compound & symmetry & system & functional & remark & substitution energy [eV] \\
\hline
CsRbAuP & P21/m & Ba substituting for Rb, 1 in 8 & r2SCAN+rVV10 & doubtful & -0.10 \\
MgAl2O4 & Cmcm & Nb substituting for Mg, 1 in 10 & r2SCAN meta-GGA & - & 6.00 \\
Sn4S6SeTe & P3m1 & Ta substituting for Sn (site 4 of 4), 1 in 16 & r2SCAN+D3(BJ) & - & -1.45 \\
Ga2SnBi2 & I4/mmm & Sb_Bi, 1 in 10 & DFT (PBEsol) & - & 0.07 \\
NaCaVO4 & Cmcm & Ti substituting for V, 1 in 4 & r2SCAN meta-GGA & - & 1.61 \\
Ag2GeSeTe2 & Cm & Pb_Ge, 1 in 6 & PET-OMAD-S (machine-learned potential) & - & 0.22 \\
Th3N4 & R-3m & La_Th (4-fold site), 1 in 21 & r2SCAN+SOC & doubtful: it includes the strain energy of another functional's geometry & 1.88 \\
Hf3SnS8 & P2/m & vanadium substitutional on hafnium (site 1 of 2), 1 in 6 & HSE06+D3(BJ) & - & 2.66 \\
In2Al2NP3 & Pmm2 & As_P (site 1 of 2), 1 in 12 & SevenNet-0 (machine-learned potential) & - & 0.26 \\
Z-phase NbCrN & - & W_Nb, 1 in 8 & LAK & doubtful: it includes the strain energy of another functional's geometry & 2.05 \\
Au9AgIn2 & P4/mmm & Pd_Au (site 2 of 4), 1 in 18 & MS-PBEl & doubtful: it includes the strain energy of another functional's geometry & -0.75 \\
Sb4Te3 & R-3m & P_Sb (site 2 of 4), 1 in 32 & r2SCAN+rVV10 & - & 0.88 \\
SrMg5Zn2 & Immm & Cu_Mg (10-fold site), 1 in 15 & DFT (PBEsol) & - & 0.30 \\
LaBiAl2O6 & R32 & Sn_Bi, 1 in 4 & r2SCAN meta-GGA & - & 0.89 \\
Co2HfSi2 & I4/mmm & Ir_Co, 1 in 10 & mBEEF & doubtful: it includes the strain energy of another functional's geometry & -0.33 \\
V3TaNb2C6 & P-1 & Zr substituting for Nb, 1 in 4 & DFT (PBEsol) & - & -0.39 \\